{"formula": "C on O's site with added H near the interface of amorphous SiO2 on amorphous InGaZnO4 (model 2)", "case": "1.7 Å into the amorphous SiO2 from interface 1", "xc": "HISS", "remark": "one site in one model; a metastable level in HSE06; the passivant doesn't stay bonded at the defect; its depth differs with its charge; the same calculation in HSE06 missed its lab check", "E(+2/+1) − EV, with EV of amorphous InGaZnO4 [eV]": 1.67}
{"formula": "N-decorated O vacancy near the interface of amorphous Al2O3 on amorphous InGaZnO4", "case": "2.4 Å into the amorphous InGaZnO4 from interface 1", "xc": "HISS", "remark": "one site in one model; a nearby site is lower; a lower state of another sort isn't counted; includes a wider rearrangement of the stack; its depth differs with its charge; the same calculation in HSE06 missed its lab check", "E(+3/+2) − EV, with EV of amorphous InGaZnO4 [eV]": 2.13}
{"formula": "H-decorated O vacancy near the interface of amorphous HfO2 on amorphous InGaZnO4", "case": "1.0 Å into the amorphous InGaZnO4 from interface 1", "xc": "DFT (r2SCAN)", "remark": "one site in one model; one charge is only metastable; the passivant doesn't stay bonded at the defect; includes a wider rearrangement of the stack; its depth differs with its charge; the same calculation in HSE06 missed its lab check", "E(+1/0) − EV, with EV of amorphous InGaZnO4 [eV]": 3.55, "E(+1/-1) − EV, with EV of amorphous InGaZnO4 [eV]": 2.87}